DFT results

ferroelectric o-phase (Pca21) Hf₀.₅Zr₀.₅O₂ (001) layer between two grounded Ti-terminated TiN (111) contacts, ordered-alloy film of 8 cation layers, rocksalt TiN strained to the film lattice, monodomain with sharp interfaces, P relative to cubic fluorite, 1/6 O added per outermost cation at the top interface, P directed away from the top electrode by PBEsol with a finer k-mesh on r2SCAN+rVV10 geometries (remark: the same calculation in HSE06 missed its lab check; the film became distorted at an interface) => electron Schottky barrier height with polarization pointing away from the interface 0.73 eV, electron injection barrier at the electrode to which the polarization points 0.33 eV
hexagonal La2O3 (P-3m1), Ge on La's site next to N on O's site, charge +1, spin 1/2, on the O site with 4 La at a mean 2.39 Å, about C1 symmetry, nucleus: La with 7 O at 2.40 to 2.75 Å, 4.98 Å from the atom with the most spin by r2SCAN on HSE06 geometries (remark: this charge is never the stable one; the isotropic part lacks core polarization) => A_iso(¹³⁹La) 34.1 MHz, axial component T of the ¹³⁹La A-tensor (A∥ = a_iso + 2T) 7.72 MHz
hydroxylated anatase TiO2(001), with 4.7 terminal OH per nm², Cl atom (in Cl3Ti; bonded to Ti, and to Ti of the surface) of the adsorbed product of the step O-H* + TiCl4 → O-TiCl3* + HCl, coverage 0.78 per nm² by r2SCAN+rVV10 (remark: the real surface's full reconstruction is left out; the product may have lower forms) => height above the topmost non-hydrogen atom of the adsorbate-free surface 0.9 angstrom
bare Si0.5Ge0.5(100), with buckled dimers (p(2×2)), Si atom (bonded to 2 H and 2 I) of intact adsorbed SiH2I2, coverage 0.82 per nm² by r2SCAN ΔSCF on r2SCAN+rVV10 geometries (remark: its lab check passed, but had no case like this; one random arrangement of the alloy; at best metastable, as a reacted form is lower; less sure, as electrons probably drifted into a level that the hole pulls down) => Si 2p3/2 binding energy (referenced to the vacuum level of the adsorbate-free surface, calibrated to one measured line) 106.84 eV, Si 2p3/2 binding energy shift relative to the substrate peak 2.63 eV, Si 2p3/2 core-level shift from the substrate line (final-state part only) 0.76 eV